Task: estimate the rev-vdW-DF2//r2SCAN+rVV10 result for the reaction O-H* + Hf(MeCp)2Me(OMe) → O-Hf(MeCp)2Me* + MeOH (Hf(MeCp)2Me(OMe) = methoxo(methyl)bis(methylcyclopentadienyl)hafnium) on amorphous SiO₂ after drying, with exposed, strained Si and a free OH coverage of 1.4 per nm² (1.45 nm² cell) (remark: not checked against measurements; one patch of a glass that a learned potential made; the slab has a lower form).
Answer: reaction energy (from the separated reactants to the separated products) -0.80 eV